First-principles data

Q: What does HSE06 hybrid DFT give for monoclinic Mn1 S4 Ta1 [P2/m, monoclinic] (remark: doubtful: it includes the strain energy of another functional's geometry)?
A: The energy of mixing from MnS2 and TaS2 in the R-3m structure is -31.35 meV/atom.